First-principles data

Formula; Theory; Specific interfacial energy [J/m^2]
Zr3Au/O-terminated diamond(001); DFT (r2SCAN); -4.28